First-principles data

When CsOsF6 in R-3m (+1% uniaxial strain along [1-100]) is calculated with DFT-HSE06, the net magnetic moment is 0.38 μB/atom.

When K3MoS4 in I-43m is calculated with v2-sregTM, the net magnetic moment is 0.12 μB/atom.

When RuCo3Ag in R3m (at 4 GPa) is calculated with DFT (LDA), the net magnetic moment is 0.93 μB/atom.

We ran DFT (LDA) on CeAu2In in Fm-3m and found that its net magnetic moment is 0.10 μB/atom.

We ran AM05 on Fe3Co2Sn3 in R3m (at 3 GPa) and found that its net magnetic moment is 0.80 μB/atom.

We ran DFT-PBEsol on Eu2SiN2O2 in P-3m1 and found that its net magnetic moment is 1.71 μB/atom.

When Co3Ni4 in C2/m is calculated with mBEEF, the net magnetic moment is 1.20 μB/atom.

We ran DFT-PBEsol on Fe3Ni5 in R-3m (at 2.5 GPa) and found that its net magnetic moment is 1.32 μB/atom.

When FeRuGa in Cm is calculated with optPBE-vdW (remark: not the ground state), the net magnetic moment is 0.69 μB/atom.

We ran r2SCAN+rVV10 on Ta2WVTe8 in P3m1 (remark: doubtful) and found that its net magnetic moment is 0.08 μB/atom.

We ran DFT-PBEsol on FeAg2Cu3Sn6 in P3m1 and found that its net magnetic moment is 0.15 μB/atom.

We ran DFT-PBEsol on Mo2AuSe4 in Fd-3m (remark: not the ground state) and found that its net magnetic moment is 0.47 μB/atom.

We ran DFT-PBEsol on Mn2Pt in P-3m1 (at 20 GPa) and found that its net magnetic moment is 1.91 μB/atom.

When ordered TaW0.5Mo0.5Co4 in P3m1 is calculated with DFT-r2SCAN, the net magnetic moment is 1.18 μB/atom.

We ran DFT (LDA) on Co3Ni in Pm-3m (at 8 GPa) and found that its net magnetic moment is 1.38 μB/atom.

When CrRuIr2 in P4/mmm (at the lattice parameters of NbRuIr2) is calculated with DFT-r2SCAN (remark: doubtful), the net magnetic moment is 0.22 μB/atom.

We ran BEEF-vdW on Na2CuSbS4 in Pmm2 and found that its net magnetic moment is 0.12 μB/atom.

When CaSc2FeO6 in R-3 is calculated with DFT-PBEsol, the net magnetic moment is 0.20 μB/atom.

We ran DFT-r2SCAN on Co7Ir in P4/mmm and found that its net magnetic moment is 1.75 μB/atom.

When MnS6F2 in C2/m (-3.6% (010) biaxial strain) is calculated with rev-vdW-DF2, the net magnetic moment is 0.56 μB/atom.

We ran DFT-PBEsol on CaCrCoC2 in I-4m2 (spins up-up-down) (remark: doubtful) and found that its net magnetic moment is 0.07 μB/atom.

When Ba4ZrSn2RuO12 in R-3m is calculated with DFT-PBEsol, the net magnetic moment is 0.10 μB/atom.

We ran DFT-HSE06 on GaCoF6 in R-3 (+1.5% uniaxial strain along [0001], other dimensions held) and found that its net magnetic moment is 0.50 μB/atom.

When La2Co4GeSb3 in P-4m2 is calculated with revTPSS, the net magnetic moment is 0.18 μB/atom.

We ran DFT-r2SCAN on La2VAlO6 in P4/mmm and found that its net magnetic moment is 0.20 μB/atom.

We ran mBEEF on BaSrMnSbO6 in F-43m and found that its net magnetic moment is 0.40 μB/atom.

We ran DFT-r2SCAN on stannite Cu2MnGeSe4 and found that its net magnetic moment is 0.62 μB/atom.

We ran DFT (LDA) on CaNiO2 in P4/mmm (remark: doubtful) and found that its net magnetic moment is 0.10 μB/atom.

We ran DFT-HSE06 on MgV5O12 in C2 (uniaxial strain ∥ [100]: -2%) and found that its net magnetic moment is 0.17 μB/atom.

We ran r2SCAN+D3(BJ) on TiV3S5Te3 in P3m1 and found that its net magnetic moment is 0.25 μB/atom.

When TiNiCo2 in P4/mmm (at the lattice parameters of TiRhCo2) is calculated with mBEEF (remark: doubtful), the net magnetic moment is 0.45 μB/atom.

We ran DFT-r2SCAN on TaTiCo6 in Pmm2 (+2% (001) biaxial strain) (remark: doubtful) and found that its net magnetic moment is 0.90 μB/atom.